Simulation summary

GeSiO4 (No. 152) by DFT (r2SCAN) => electron effective mass 0.50 m0
Mg3MnPt4 (No. 51) by DFT (r2SCAN) => Mn-site μ_spin magnitude (incl. SOC) 4.07 Bohr magnetons
C10H10N2O8 (P-1) by hybrid DFT (HSE06) => computed E_gap 3.50 eV
YAgBi2 (No. 129) by r2SCAN+rVV10 => (ρλ)_max (worst transport axis) 39.7 ×10⁻¹⁶ Ω m²
SrVO3 (No. 11) by r2SCAN+U => 3d-projected electron count per V site in the occupied bands 3.0, DOS-weighted average of E − E_VBM over occupied V 3d states -3.91 eV, 2p-projected electron count per O site in the occupied bands 5.0, DOS-weighted average of E − E_VBM over occupied O 2p states -4.05 eV
C32H32N2 (P-1) by r2SCAN+rVV10 => stiffness matrix element C45 0.6 GPa, stiffness matrix element C46 -0.6 GPa, stiffness matrix element C56 -0.6 GPa
Y2RhCu3Ge4 (No. 115) by DFT (r2SCAN) => 4d-projected electron count per Y site in the occupied bands 2.1, band center ε_4d − E_F of occupied Y states -2.72 eV, 4d-projected electron count per Rh site in the occupied bands 8.4, band center ε_4d − E_F of occupied Rh states -2.75 eV, 3d-projected electron count per Cu site in the occupied bands 9.7, band center ε_3d − E_F of occupied Cu states -3.78 eV
Ac2NI3 (No. 12) by r2SCAN+rVV10 => mean Bader basin volume V_Bader of Ac 25.9 Å3, mean Bader basin volume V_Bader of N 21.1 Å3, mean Bader basin volume V_Bader of I 47.8 Å3